With GGA-PBEsol, we obtain for tetragonal erbium oxyfluoride (ErOF) (P4/nmm, #129) an E_f of -3.61 eV/atom.

With r²SCAN, we obtain for monoclinic Hg5Se3Te2 (C2/m, #12) an E_f of -0.10 eV/atom.

Calculations on monoclinic Cd4SSe3 (Cm, #8) with r²SCAN yield an E_f of -0.77 eV/atom.

With r²SCAN, we obtain for rhombohedral Sc3In2Al2N7 (R-3m, #166) an E_f of -1.24 eV/atom.

Calculations on tetragonal MgHfZn (I4mm, #107) with HSE yield an E_f of -0.04 eV/atom.

Calculations on In6AlAs6Sb (R3m) with BLYP+D3(BJ) (remark: doubtful: it includes the strain energy of another functional's geometry) yield an E_f of -0.23 eV/atom.

With GGA-PBEsol, we obtain for ZrMn4Cu (F-43m) an E_f of 0.01 eV/atom.

With r²SCAN, we obtain for trigonal Nb2TiSiC4 (P3m1, #156) an E_f of -0.13 eV/atom.

With MS2, we obtain for Ag2LiGaF6 (Fm-3m) (remark: doubtful: it includes the strain energy of another functional's geometry) an E_f of -1.91 eV/atom.

With HSE, we obtain for Hf4BN (Cmmm) (remark: doubtful: it includes the strain energy of another functional's geometry) an E_f of -0.81 eV/atom.

With vdW-DF-cx, we obtain for trigonal Ir3P3I5Cl (P31m, #157) (remark: doubtful: it includes the strain energy of another functional's geometry) an E_f of -0.44 eV/atom.

With MACE-MPA-0 (machine-learned potential), we obtain for cubic NaMgRhH6 (F-43m, #216) an E_f of -0.37 eV/atom.